Simulation summary

r²SCAN with HSE06 band edges run on VRuAs [F-43m], hydrogen interstitial defect (H_i) (remark: further charges may be stable) finished: transition level (1+/1−) above E_v = 1.14 eV, transition level (1+/1−) below E_c = 0.03 eV
HSE06 run on yttrium oxyfluoride (YOF) [P21/c], nitrogen on the oxygen site (NO) finished: triple donor level (3+/2+) above E_v = 0.90 eV, triple donor level (3+/2+) below E_c = 5.76 eV, transition level (2+/0) above E_v = 1.93 eV, transition level (2+/0) below E_c = 4.73 eV, acceptor level (0/1−) above E_v = 2.48 eV, acceptor level (0/1−) below E_c = 4.18 eV
HSE06 run on Sr7Zr(BO3)6 [R-3], zirconium-on-strontium antisite defect (ZrSr), Wyckoff site 3a, x = 0, y = 0, z = 0 (remark: further charges may be stable) finished: double donor level (2+/1+) above E_v = 4.93 eV, double donor level (2+/1+) below E_c = 0.93 eV, donor level (1+/0) above E_v = 5.08 eV, donor level (1+/0) below E_c = 0.79 eV
r²SCAN+rVV10 with HSE06 band edges run on antifluorite Na2Se [Fm-3m], N on Se's site finished: double donor level (2+/1+) above E_v = 0.38 eV, double donor level (2+/1+) below E_c = 2.67 eV, donor level (1+/0) above E_v = 0.87 eV, donor level (1+/0) below E_c = 2.17 eV, acceptor level (0/1−) above E_v = 2.33 eV, acceptor level (0/1−) below E_c = 0.72 eV
r²SCAN with HSE06 band edges run on Mg2NbN3 [C2/c], Nb on Mg's site (remark: further charges may be stable) finished: triple donor level (3+/2+) above E_v = 1.47 eV, triple donor level (3+/2+) below E_c = 0.83 eV
r²SCAN with HSE06 band edges run on Ge(SO3)2 [P21/c], vacant oxygen site (VO), at (0.28, 0.17, 0.97) on a 4e lattice site finished: double acceptor level (1−/2−) above E_v = 4.30 eV, double acceptor level (1−/2−) below E_c = 0.77 eV
r²SCAN with HSE06 band edges run on Li3HoSb2 [P-3m1], magnesium on the holmium site (MgHo) (remark: 4f levels left out) finished: acceptor level (0/1−) above E_v = 0.01 eV, acceptor level (0/1−) below E_c = 0.13 eV
r²SCAN with HSE06 band edges run on BaGe2P2 [P42mc], S on P's site finished: donor level (1+/0) above E_v = 1.24 eV, donor level (1+/0) below E_c = 0.01 eV